compound  symmetry  theory  remark  result
Mg₂Zn₂SnSiO₈  C2/m  HSE12  doubtful  hole mass (harmonic mean over directions) 1.440 m_e
Sr₃La₃P₃TeSe₂  Cm  MS0  -  hole mass (harmonic mean over directions) 0.741 m_e
BaMgPH  P6₃mc  mBJ  -  hole mass (harmonic mean over directions) 0.754 m_e
Cs₂Li₂SeTe  P4mm  GGA-PBEsol  -  hole mass (harmonic mean over directions) 0.800 m_e; shear modulus (Hill average) 11.08 GPa; Young's modulus (Hill average) 27.77 GPa; elastic constant C11 36.33 GPa; elastic constant C12 8.55 GPa
SrCaPCl  P3m1  LDA  doubtful  hole mass (harmonic mean over directions) 1.359 m_e
Cs₂AcLaSe₄  P2/m  SCAN+rVV10  doubtful  hole mass (harmonic mean over directions) 0.654 m_e
Pb3SnTe4  C2/m  WC  doubtful  hole mass (harmonic mean over directions) 0.102 m_e
CaMgTl₂Br₅Cl  P1  r²SCAN  doubtful  hole mass (harmonic mean over directions) 1.599 m_e
half-Heusler HfPtGe  F4̄3m  LDA (VWN)  -  hole mass (harmonic mean over directions) 0.303 m_e
kesterite Ag₂ZnSiS₄  -  r2SCAN+SOC  -  hole mass (harmonic mean over directions) 0.963 m_e
CaSnTe₂  P4/mmm  WC  -  hole mass (harmonic mean over directions) 0.052 m_e
ZrSn2S3Se3  P3m1  vdW-DF  doubtful: the gap is so narrow that the bands may be inverted  hole mass (harmonic mean over directions) 0.270 m_e
Ca₂SnTe₃  Immm  MS0  doubtful  hole mass (harmonic mean over directions) 0.259 m_e
Li9Bi2Sb  Immm  GGA-PBEsol  doubtful  hole mass (harmonic mean over directions) 0.232 m_e
YSc₂InN₄  Cmmm  r²SCAN  doubtful: two programs disagree under PBEsol  hole mass (harmonic mean over directions) 0.473 m_e
Cd₃Ga₃Te₂SeI₃  P31m  rVV10  -  hole mass (harmonic mean over directions) 0.258 m_e; shear modulus (Hill average) 11.30 GPa; Young's modulus (Hill average) 29.11 GPa; elastic constant C11 49.32 GPa; elastic constant C12 14.69 GPa